Calculations on an O atom (bonded to 1 In, 1 Ga and 1 Zn; to 2 In, 1 Ga and 1 Zn without the defect; 2.70 Å from the defect) at an O vacancy holding one H (charge -1; as H on metal; the missing O was bonded to 2 In and 2 Zn; nearest metals In at 2.1 Å, Zn at 2.2 Å, Zn at 2.3 Å, In at 2.4 Å and In at 2.8 Å) in amorphous In-Ga-Zn-O (In:Ga:Zn = 4:2:3) with r2SCAN meta-GGA (remark: such values missed their lab check; a learned potential made the glass; it may ionize in a larger cell; metals trap two of the electrons, and in HSE06 such forms are almost never as stable as charge +1) yield a ¹⁷O C_Q of 5.06 MHz and an electric field gradient asymmetry parameter of 0.23.
Calculations on an O atom (bonded to 1 In, 1 Ga and 1 Zn; 3.48 Å from the defect) at an O vacancy (charge 0; the missing O was bonded to 2 Ga and 2 Zn; nearest metals Ga at 1.5 Å, Ga at 1.6 Å, Zn at 2.5 Å, Zn at 3.3 Å and Zn at 3.6 Å) in amorphous InGaZnO4 of low density (5.24 g/cm³) with r2SCAN meta-GGA (remark: such values missed their lab check; a learned potential made the glass) yield a ¹⁷O C_Q of 4.89 MHz and an electric field gradient asymmetry parameter of 0.25.
With LAK on r²SCAN geometries, we obtain for an O atom (bonded to 3 In and 1 Zn; 3.27 Å from the defect) at an O vacancy (charge +2; the missing O was bonded to 4 In; nearest metals In at 2.1 Å, In at 2.2 Å, In at 2.4 Å, In at 2.8 Å and Zn at 3.0 Å) in amorphous In-Zn oxide (In:Zn = 1:2) (remark: such values missed their lab check; a learned potential made the glass; includes a lasting rearrangement of the glass) a ¹⁷O C_Q of 2.45 MHz.
Calculations on an O atom (bonded to 1 In and 2 Ga; 3.05 Å from the defect) at an O vacancy (charge 0; the missing O was bonded to 2 In, 1 Ga and 1 Zn; nearest metals In at 1.6 Å, In at 2.0 Å, Zn at 2.5 Å, Ga at 2.8 Å and Zn at 3.6 Å) in amorphous In-Ga-Zn oxide (In:Ga:Zn = 5:1:3) with HSE06 on r²SCAN geometries (remark: such values missed their lab check; a learned potential made the glass) yield a ¹⁷O C_Q of 5.47 MHz.
Calculations on an O atom (bonded to 2 In and 2 Zn; 3.61 Å from the defect) at interstitial H (charge -1; as H on metal; nearest metals Zn at 1.7 Å, In at 1.9 Å, In at 2.6 Å, Zn at 2.7 Å and In at 3.0 Å) in amorphous In-Ga-Zn oxide (In:Ga:Zn = 2:1:1) with LAK on r²SCAN geometries (remark: such values missed their lab check; a learned potential made the glass; usually not the lowest form at this charge) yield a ¹⁷O C_Q of 3.04 MHz.
With r2SCAN meta-GGA, we obtain for an O atom (bonded to 4 In at 2.08 to 2.26 Å) in amorphous In-Ga-Zn oxide (In:Ga:Zn = 10:1:1) (defect-free, quenched sample 2) (remark: such values missed their lab check; a learned potential made the glass) a ¹⁷O C_Q of -2.86 MHz and an electric field gradient asymmetry parameter of 0.52.
Calculations on an O atom (bonded to 4 In; 3.89 Å from the defect) at an O vacancy (charge 0; the missing O was bonded to 3 In; nearest metals In at 1.7 Å, In at 1.8 Å, In at 2.8 Å, In at 3.3 Å and In at 3.7 Å) in amorphous In-Zn mixed oxide with a molar In-to-Zn ratio of 2:1 with r2SCAN meta-GGA (remark: such values missed their lab check; a learned potential made the glass) yield a ¹⁷O C_Q of -3.06 MHz and an electric field gradient asymmetry parameter of 0.41.
With LAK on r²SCAN geometries, we obtain for an O atom (bonded to 1 In and 3 Zn; 3.78 Å from the defect) at an O vacancy holding one H (charge -1; as H on metal; the missing O was bonded to 1 In and 3 Zn; nearest metals Zn at 1.5 Å, Zn at 1.8 Å, In at 2.0 Å, Zn at 2.5 Å and Zn at 3.1 Å) in amorphous In-Zn mixed oxide with a molar In-to-Zn ratio of 1:3 (remark: such values missed their lab check; a learned potential made the glass; it may ionize in a larger cell; metals trap two of the electrons, and in HSE06 such forms are almost never as stable as charge +1) a ¹⁷O C_Q of 1.87 MHz.
With LAK on r²SCAN geometries, we obtain for an O atom (bonded to 2 In, 1 Ga and 1 Zn; 2.69 Å from the defect) at interstitial H (charge +1; as a hydroxyl; nearest metals Ga at 2.3 Å, Zn at 2.5 Å, In at 2.5 Å, Ga at 2.6 Å and Zn at 2.9 Å) in amorphous In-Ga-Zn-O (In:Ga:Zn = 2:1:2) (remark: such values missed their lab check; a learned potential made the glass) a ¹⁷O C_Q of 2.41 MHz.
With LAK on r²SCAN geometries, we obtain for an O atom (bonded to 2 In and 1 Ga; 3.58 Å from the defect) at an O vacancy holding one H (charge +1; as H on metal; the missing O was bonded to 1 In and 3 Ga; nearest metals Ga at 2.0 Å, In at 2.3 Å, Ga at 2.4 Å, Ga at 2.9 Å and In at 3.6 Å) in amorphous In-Ga mixed oxide with a molar In-to-Ga ratio of 1:5 (remark: such values missed their lab check; a learned potential made the glass) a ¹⁷O C_Q of 5.08 MHz.
Calculations on an O atom (bonded to 2 In and 1 Ga at 1.78 to 2.08 Å) in amorphous In-Ga mixed oxide with a molar In-to-Ga ratio of 3:1 (quenched, defect-free, sample ID 4) with r2SCAN meta-GGA (remark: such values missed their lab check; a learned potential made the glass) yield a ¹⁷O C_Q of 5.77 MHz and an electric field gradient asymmetry parameter of 0.18.
With r2SCAN meta-GGA, we obtain for an O atom (bonded to 1 Ga and 2 Zn; 2.35 Å from the defect) at an O vacancy (charge 0; the missing O was bonded to 1 In and 2 Ga; nearest metals Ga at 1.4 Å, In at 1.7 Å, Ga at 2.9 Å, Zn at 3.3 Å and Ga at 3.4 Å) in amorphous In-Ga-Zn-O (In:Ga:Zn = 1:2:1) (remark: such values missed their lab check; a learned potential made the glass) a ¹⁷O C_Q of -3.25 MHz and an electric field gradient asymmetry parameter of 0.83.
Calculations on an O atom (bonded to 2 In and 2 Zn at 1.96 to 2.16 Å) in amorphous In-Ga-Zn-O (In:Ga:Zn = 3:1:2) (quenched, defect-free, sample ID 4) with r²SCAN with semicore states (remark: such values missed their lab check; a learned potential made the glass) yield a ¹⁷O C_Q of -0.89 MHz.
Calculations on an O atom (bonded to 1 In and 2 Ga; 3.44 Å from the defect) at interstitial H (charge -1; as a hydroxyl; nearest metals In at 2.6 Å, In at 2.8 Å, In at 2.9 Å, Ga at 3.0 Å and In at 3.1 Å) in amorphous In-Ga-Zn-O (In:Ga:Zn = 2:2:1) with r2SCAN meta-GGA (remark: such values missed their lab check; a learned potential made the glass; the structure isn't a minimum in HSE06; metals trap two of the electrons, and in HSE06 such forms are almost never as stable as charge +1; includes a lasting rearrangement of the glass) yield a ¹⁷O C_Q of 5.58 MHz and an electric field gradient asymmetry parameter of 0.13.
With HSE06 on r²SCAN geometries, we obtain for an O atom (bonded to 3 Ga; 3.51 Å from the defect) at interstitial H (charge -1; as H on metal; nearest metals Zn at 1.7 Å, In at 1.9 Å, Zn at 2.5 Å, Ga at 3.0 Å and In at 3.1 Å) in amorphous In-Ga-Zn oxide (In:Ga:Zn = 3:1:1) (remark: such values missed their lab check; a learned potential made the glass; usually not the lowest form at this charge) a ¹⁷O C_Q of 6.27 MHz.
With LAK on r²SCAN geometries, we obtain for an O atom (bonded to 4 In; 3.04 Å from the defect) at interstitial H (charge -1; as a hydroxyl; nearest metals In at 2.7 Å, In at 2.8 Å, In at 2.8 Å, In at 2.8 Å and In at 2.9 Å) in amorphous In-Zn mixed oxide with a molar In-to-Zn ratio of 5:1 (remark: such values missed their lab check; a learned potential made the glass; metals trap two of the electrons, and in HSE06 such forms are almost never as stable as charge +1; includes a lasting rearrangement of the glass) a ¹⁷O C_Q of 1.35 MHz.
Calculations on an O atom (bonded to 3 Ga at 1.87 to 1.92 Å) in amorphous form of Ga2O3 (quenched, defect-free, sample ID 3) with r²SCAN with semicore states (remark: such values missed their lab check; a learned potential made the glass) yield a ¹⁷O C_Q of 4.30 MHz.
With HSE06 on r²SCAN geometries, we obtain for an O atom (bonded to 1 In and 3 Zn; 2.83 Å from the defect) at an O vacancy (charge 0; the missing O was bonded to 1 In and 3 Zn; nearest metals Zn at 1.5 Å, Zn at 1.7 Å, In at 1.9 Å, Zn at 2.5 Å and Zn at 3.6 Å) in amorphous In-Ga-Zn-O (In:Ga:Zn = 1:1:4) (remark: such values missed their lab check; a learned potential made the glass) a ¹⁷O C_Q of 0.51 MHz.
Calculations on an O atom (bonded to 3 In and 1 Zn; 3.58 Å from the defect) at interstitial H (charge -1; as H on metal; nearest metals Zn at 1.7 Å, Zn at 1.9 Å, In at 2.5 Å, Zn at 2.6 Å and Zn at 2.7 Å) in amorphous In-Zn mixed oxide with a molar In-to-Zn ratio of 1:5 with r2SCAN meta-GGA (remark: such values missed their lab check; a learned potential made the glass; usually not the lowest form at this charge) yield a ¹⁷O C_Q of 2.94 MHz and an electric field gradient asymmetry parameter of 0.88.
With HSE06 on r²SCAN geometries, we obtain for an O atom (bonded to 1 In, 1 Ga and 2 Zn; 3.09 Å from the defect) at an O vacancy (charge 0; the missing O was bonded to 1 Ga and 2 Zn; nearest metals Ga at 1.5 Å, Zn at 1.6 Å, Zn at 2.0 Å, Zn at 3.5 Å and Zn at 3.6 Å) in amorphous In-Ga-Zn oxide (In:Ga:Zn = 1:1:2) (remark: such values missed their lab check; a learned potential made the glass) a ¹⁷O C_Q of -3.03 MHz.
With LAK on r²SCAN geometries, we obtain for an O atom (bonded to 2 Ga and 1 Zn; 3.83 Å from the defect) at interstitial H (charge -1; as a hydroxyl; nearest metals Ga at 2.5 Å, Ga at 2.5 Å, Zn at 2.9 Å, Ga at 3.0 Å and Ga at 3.2 Å) in amorphous Ga-Zn mixed oxide with a molar Ga-to-Zn ratio of 2:1 (remark: such values missed their lab check; a learned potential made the glass; metals trap two of the electrons, and in HSE06 such forms are almost never as stable as charge +1; includes a lasting rearrangement of the glass) a ¹⁷O C_Q of 4.58 MHz.
Calculations on an O atom (bonded to 3 In and 1 Ga; to 2 In and 1 Ga without the defect; 3.19 Å from the defect) at an O vacancy (charge +2; the missing O was bonded to 1 In, 1 Ga and 1 Zn; nearest metals Zn at 2.4 Å, Ga at 2.7 Å, In at 2.8 Å, Zn at 3.2 Å and Zn at 3.3 Å) in amorphous In-Ga-Zn-O (In:Ga:Zn = 5:1:6) with r2SCAN meta-GGA (remark: such values missed their lab check; a learned potential made the glass) yield a ¹⁷O C_Q of 4.38 MHz and an electric field gradient asymmetry parameter of 0.56.
Calculations on an O atom (bonded to 3 In and 1 Zn; 3.67 Å from the defect) at an O vacancy holding one H (charge -1; as H on metal; the missing O was bonded to 1 In and 2 Ga; nearest metals Zn at 1.7 Å, In at 1.8 Å, In at 2.3 Å, In at 2.4 Å and Ga at 3.5 Å) in amorphous In-Ga-Zn oxide (In:Ga:Zn = 4:1:1) with HSE06 on r²SCAN geometries (remark: such values missed their lab check; a learned potential made the glass; metals trap two of the electrons, and in HSE06 such forms are almost never as stable as charge +1) yield a ¹⁷O C_Q of 2.23 MHz.
Calculations on an O atom (bonded to 3 Ga at 1.80 to 1.93 Å) in amorphous In-Ga-Zn oxide (In:Ga:Zn = 1:3:2) (defect-free, quenched sample 7) with HSE06 on r²SCAN geometries (remark: such values missed their lab check; a learned potential made the glass) yield a ¹⁷O C_Q of 5.15 MHz.